DFT results

The complex formed by substitutional Zn and substitutional As (Zn_Si–As_Si) in diamond cubic silicon in No. 227 (charge 0, spin 1/2, about Cs symmetry, nucleus: Si with 4 Si at 2.35 to 2.36 Å, 3.81 Å from the atom with the most spin, mean of 2 alike, the higher in isotropic coupling's size of 2 such) was studied in DD-PBE0 on HSE06 geometries, where its local spin population from Voronoi analysis equals 0.017 electrons.
Within PBEsol on HSE06 geometries, Al on Si's site next to C on Si's site in alpha-quartz SiO2 in P3221 (charge +1, spin 1, about C1 symmetry, nucleus: Si with 4 O at 1.60 to 1.66 Å, 1.66 Å from the atom with the most spin) is found to have a local spin population from Voronoi analysis of -0.008 electrons.
The complex formed by an O dopant on a N site and a C dopant on a Si site (O_N–C_Si) in β-silicon nitride (charge 0, spin 1/2, on the N site with 3 Si at a mean 1.73 Å, about Cs symmetry, nucleus: Si with 4 N at 1.73 to 1.78 Å, 2.9 Å from the atom with the most spin, mean of 2 alike) was studied in r2SCAN on HSE06 geometries, where its local spin population from Voronoi analysis equals 0.026 electrons.
S on O's site in monoclinic HfO2 in P21/c (charge +3, spin 1/2, on the O site with 3 Hf at a mean 2.08 Å, about C1 symmetry, nucleus: Hf with 6 O at 2.01 to 2.29 Å and 1 S at 2.49 Å, 2.49 Å from the atom with the most spin) was studied in r2SCAN on HSE06 geometries (remark: this charge is never the stable one), where its local spin population from Voronoi analysis equals -0.002 electrons.